Within r²SCAN, Ca8La8Pd48C (P4/mmm) (spin-unpolarized) is found to have a density of 9.49 g/cm³, a cohesive energy of 4.55 eV/atom and a states at Fermi level of 0.376 per eV per atom.

Ca8MgCd3As4Te6 (Pm) was studied in r²SCAN+rVV10, where its density equals 4.70 g/cm³, its energy above competing phases equals 2 meV/atom and its cohesive energy equals 3.74 eV/atom.

Within r²SCAN+rVV10, SnCl4·3H2O (P2_1/c) is found to have a density of 2.60 g/cm³, an energy above competing phases of -3 meV/atom and a cohesive energy of 3.40 eV/atom.

Within r²SCAN+U, La7Ni8InO16(O2)8 (P1) is found to have a density of 5.65 g/cm³ and an energy above competing phases of 178 meV/atom.

Within r²SCAN, CuBe2BS4 (Pmn2_1) is found to have a density of 3.21 g/cm³, an energy above competing phases of 5 meV/atom and a cohesive energy of 4.52 eV/atom.

Within r²SCAN, Sr3CaCu9Zn12N3 (P4mm) is found to have a density of 6.65 g/cm³, an energy above competing phases of 78 meV/atom, a cohesive energy of 2.90 eV/atom and a states at Fermi level of 0.28 per eV per atom.

Ca6TaO8 (Fm-3m) was studied in r²SCAN, where its density equals 4.28 g/cm³, its energy above competing phases equals 77 meV/atom, its cohesive energy equals 6.03 eV/atom and its states at Fermi level equals 0.31 per eV per atom.

YAlSi (Cmcm) was studied in r²SCAN, where its density equals 4.07 g/cm³, its energy above competing phases equals -10 meV/atom, its cohesive energy equals 4.79 eV/atom and its states at Fermi level equals 0.28 per eV per atom.

NbSe2 (P-62c) (spin-unpolarized) was studied in r²SCAN+rVV10, where its density equals 6.04 g/cm³, its cohesive energy equals 5.04 eV/atom and its states at Fermi level equals 0.697 per eV per atom. When NbSe2 (hexagonal, P63/mmc) is measured, the density is 6.3 g/cm³ (298 K).

TaMnB (Pnma) was studied in r²SCAN, where its density equals 12.07 g/cm³, its energy above competing phases equals 53 meV/atom, its cohesive energy equals 6.33 eV/atom and its states at Fermi level equals 0.54 per eV per atom.

Within r²SCAN+rVV10, CuAu-ordered Ga2SbAs (P-4m2) is found to have a density of 5.49 g/cm³, an energy above competing phases of 35 meV/atom and a cohesive energy of 3.27 eV/atom.

Na12V4O15(O2) (Pm) was studied in r²SCAN, where its density equals 2.64 g/cm³, its energy above competing phases equals 28 meV/atom and its cohesive energy equals 4.67 eV/atom.

Within r²SCAN+U, Ba4Fe4MoO4(SO4)7 (P1) is found to have a density of 3.97 g/cm³.

Within r²SCAN, LaIr2 (Fd-3m) is found to have a density of 15.23 g/cm³, an energy above competing phases of -116 meV/atom, a cohesive energy of 6.83 eV/atom and a states at Fermi level of 0.31 per eV per atom.

tetragonal CaTiO3 (I4/mcm) was studied in r²SCAN, where its density equals 4.04 g/cm³, its energy above competing phases equals 18 meV/atom and its cohesive energy equals 6.49 eV/atom. Measurements on CaTiO3 (orthorhombic perovskite, Pnma) find a density of 4.03 g/cm³.

GdAg18Rh5F36 (C2/m) was studied in r²SCAN, where its density equals 6.45 g/cm³, its energy above competing phases equals 24 meV/atom and its cohesive energy equals 3.51 eV/atom.

Within r²SCAN+rVV10, KGa5Ge3Si12Se4 (P-3m1) is found to have a density of 3.60 g/cm³, an energy above competing phases of 22 meV/atom and a cohesive energy of 4.14 eV/atom.

Ti26Ta3Nb3N32 (R3m) was studied in r²SCAN, where its density equals 6.71 g/cm³, its energy above competing phases equals 44 meV/atom and its cohesive energy equals 6.76 eV/atom.

KPd4Pt4Si8 (P4) was studied in r²SCAN, where its density equals 7.69 g/cm³, its energy above competing phases equals 63 meV/atom, its cohesive energy equals 5.12 eV/atom and its states at Fermi level equals 0.20 per eV per atom.

Mg2Cr8Ir4Pd9Ag (P4/mmm) was studied in r²SCAN, where its density equals 10.98 g/cm³, its energy above competing phases equals -3 meV/atom, its cohesive energy equals 4.44 eV/atom and its states at Fermi level equals 0.46 per eV per atom.

Within r²SCAN, Ir2InSi2 (I4/mmm) is found to have a density of 11.27 g/cm³, a cohesive energy of 5.58 eV/atom and a states at Fermi level of 0.394 per eV per atom.

MnFeSi2As2 (C2/m) was studied in r²SCAN, where its density equals 5.34 g/cm³, its energy above competing phases equals 225 meV/atom, its cohesive energy equals 3.90 eV/atom and its states at Fermi level equals 0.24 per eV per atom.

Hf8Si7Se9 (P-4m2) was studied in r²SCAN+rVV10, where its density equals 8.89 g/cm³, its energy above competing phases equals 78 meV/atom, its cohesive energy equals 5.75 eV/atom and its states at Fermi level equals 0.26 per eV per atom.

La2O2(O2) (P-1) was studied in r²SCAN, where its density equals 5.21 g/cm³, its energy above competing phases equals 90 meV/atom and its cohesive energy equals 6.25 eV/atom.

Within r²SCAN, Lu2Zr11C12 (P-3) is found to have a density of 7.18 g/cm³, an energy above competing phases of 23 meV/atom, a cohesive energy of 7.42 eV/atom and a states at Fermi level of 0.15 per eV per atom.

Ag2ZnBe3Al2Te8 (P-4) was studied in r²SCAN+rVV10, where its density equals 5.34 g/cm³, its energy above competing phases equals 34 meV/atom and its cohesive energy equals 3.36 eV/atom.

Within r²SCAN, NiAs-type RhBi is found to have a density of 12.32 g/cm³, an energy above competing phases of -27 meV/atom, a cohesive energy of 4.05 eV/atom and a states at Fermi level of 0.59 per eV per atom. Experiment gives RhBi (P63/mmc) a density of 12.65 g/cm³ (pycnometric).

Within r²SCAN, Zr6RuSb2 (P-6) is found to have a density of 7.45 g/cm³, an energy above competing phases of 112 meV/atom, a cohesive energy of 5.61 eV/atom and a states at Fermi level of 0.79 per eV per atom.

LaCu12Zn5AlGe5Se24 (C2) was studied in HSE06, where its density equals 5.36 g/cm³ and its energy above competing phases equals 57 meV/atom.

Li2CuCl4 (Imma) was studied in r²SCAN+rVV10, where its density equals 2.75 g/cm³, its energy above competing phases equals 86 meV/atom and its cohesive energy equals 3.28 eV/atom.

VWSn (P4/nmm) was studied in r²SCAN, where its density equals 10.40 g/cm³, its cohesive energy equals 5.20 eV/atom and its states at Fermi level equals 0.546 per eV per atom.

Within r²SCAN, CaGe2O5 (Pbam) is found to have a density of 5.08 g/cm³, an energy above competing phases of -12 meV/atom and a cohesive energy of 5.29 eV/atom. In experiments on CaGe2O5 (phase not stated), the density is 4.86 g/cm³.